Calculated properties

tetragonal germanium dioxide, silicon-gallium pair (Si$_{Ge}$–Ga$_{Ge}$), charge +1, spin 1, about Cs symmetry, nucleus: Ga with 6 O at 1.87 to 2.10 Å, part of the defect, 2.1 Å from the atom with the most spin | DD-PBE0 on HSE06 geometries (remark: the isotropic part lacks core polarization) | isotropic hf interaction constant a of ⁶⁹Ga: -29.6 MHz | Ga-69 dipolar hyperfine constant A$_{dip}$ (A∥ = A$_{iso}$ + 2A_dip): -0.80 MHz
gallium arsenide, tantalum interstitial defect, charge +1, spin 1, about C3v symmetry, nucleus: Ga with 4 As at 2.44 to 2.45 Å, 4.7 Å from the atom with the most spin, mean of 6 alike | r2SCAN on HSE06 geometries (remark: the isotropic part lacks core polarization; in a test radical the isotropic part was over 25% off the all-electron value) | isotropic hf interaction constant a of ⁶⁹Ga: 21.6 MHz | Ga-69 dipolar hyperfine constant A$_{dip}$ (A∥ = A$_{iso}$ + 2A_dip): 1.10 MHz